First-principles data

Crystal & Space group & System & Method & Remark & Result \\
\hline
VPtS4 & No. 12 & neutral S(Pt), 36-atom supercell & r²SCAN & - & density of states within about 0.4 eV of the Fermi level 0.262 states/eV per atom; spin polarisation near the Fermi level 57.88 %; net spin moment of the cell 6.095 μB; largest spin moment on one atom 1.300 μB \\
Cr5Pt3 & No. 65 & Au(Pt) (next to 8 Cr and 4 Pt), substitution level 1/12 & r²SCAN & doubtful & density of states within about 0.4 eV of the Fermi level 0.543 states/eV per atom; spin polarisation near the Fermi level 18.84 %; net spin moment of the cell 13.07 μB; largest spin moment on one atom 3.120 μB \\
NiAs-type AuSn & - & - & r2SCAN+D3(BJ)-ATM & - & density of states within about 0.4 eV of the Fermi level 0.316 states/eV per atom \\
La2RhIn8 & No. 65 & Sn(In) (site 1 of 3), substitution level 1/24 & r²SCAN & - & density of states within about 0.4 eV of the Fermi level 0.382 states/eV per atom \\